Computed values

Within DFT (r2SCAN), ScCu2Al [Fm-3m] is found to have a volumetric mass density of 5.66 g/cm3, a formation energy with respect to competing phases of -34 meV atom⁻¹, an energy of cohesion of 4.29 eV/atom and a total density of states (TDOS) at EF of 0.37 per eV per atom. Ba2Bi [R-3m, No. 166] was studied in DFT (r2SCAN), where its volumetric mass density equals 4.47 g/cm3, its formation energy with respect to competing phases equals 139 meV atom⁻¹, its energy of cohesion equals 3.00 eV/atom and its total density of states (TDOS) at EF equals 0.25 per eV per atom. inverse spinel Mg2SnO4 [Imma, No. 74] was studied in DFT (r2SCAN), where its volumetric mass density equals 4.76 g/cm3, its formation energy with respect to competing phases equals 10 meV atom⁻¹ and its energy of cohesion equals 5.08 eV/atom. Measurements on Mg2SnO4 (spinel, Fd-3m) find a density of 4.864 g/cm³ (X-ray density). BeGa2O4 [P-3m1, No. 164] was studied in DFT (r2SCAN), where its volumetric mass density equals 5.54 g/cm3, its formation energy with respect to competing phases equals 77 meV atom⁻¹ and its energy of cohesion equals 5.24 eV/atom. Within DFT (r2SCAN), quaternary Heusler MnCoNiSn is found to have a volumetric mass density of 8.79 g/cm3, a formation energy with respect to competing phases of -25 meV atom⁻¹, an energy of cohesion of 4.18 eV/atom and a total density of states (TDOS) at EF of 0.22 per eV per atom. Within DFT (r2SCAN), Li2AgSi [F-43m, No. 216] is found to have a volumetric mass density of 4.34 g/cm3 and a total density of states (TDOS) at EF of 0.26 per eV per atom. Within DFT (r2SCAN), Nb2MoPd2 [I4/mmm, No. 139] is found to have a volumetric mass density of 10.12 g/cm3, an energy of cohesion of 5.64 eV/atom and a total density of states (TDOS) at EF of 0.43 per eV per atom. Within DFT (r2SCAN), LiMgZnGa [F-43m, No. 216] is found to have a volumetric mass density of 4.40 g/cm3, an energy of cohesion of 2.08 eV/atom and a total density of states (TDOS) at EF of 0.174 per eV per atom. Ra2IBrF2 [P4mm] was studied in DFT (r2SCAN), where its volumetric mass density equals 6.46 g/cm3, its formation energy with respect to competing phases equals 9 meV atom⁻¹ and its energy of cohesion equals 4.46 eV/atom. Within r²SCAN+rVV10, Tl4BaI6 [C2/m, No. 12] is found to have a volumetric mass density of 5.71 g/cm3 and an energy of cohesion of 2.90 eV/atom. Within DFT (r2SCAN), Ba8Ge [Fm-3m, No. 225] is found to have a volumetric mass density of 3.39 g/cm3, an energy of cohesion of 2.39 eV/atom and a total density of states (TDOS) at EF of 0.87 per eV per atom. Within DFT (r2SCAN), Mg7Zn2Te3O18 [C2/c, No. 15] is found to have a volumetric mass density of 4.86 g/cm3 and an energy of cohesion of 4.57 eV/atom. Within DFT (PBEsol), LiNi2Be [Fm-3m] is found to have a volumetric mass density of 5.98 g/cm3 and a total density of states (TDOS) at EF of 0.33 per eV per atom. ZrBeB [P-6m2] was studied in r²SCAN+rVV10, where its volumetric mass density equals 5.26 g/cm3, its formation energy with respect to competing phases equals 20 meV atom⁻¹, its energy of cohesion equals 6.03 eV/atom and its total density of states (TDOS) at EF equals 0.35 per eV per atom. LiSc(SO4)2 [R3, No. 146] was studied in r²SCAN+rVV10, where its volumetric mass density equals 2.44 g/cm3, its formation energy with respect to competing phases equals 57 meV atom⁻¹ and its energy of cohesion equals 5.06 eV/atom. Ge2P2S6 [C2/m, No. 12] was studied in r²SCAN+rVV10, where its volumetric mass density equals 2.97 g/cm3, its formation energy with respect to competing phases equals 62 meV atom⁻¹ and its energy of cohesion equals 3.62 eV/atom.